Simulation summary

Within HSE06 hybrid DFT, B2 Mo1 S4 [P$\bar{6}$, hexagonal] is found to have a calculated bandgap of 2.1 eV.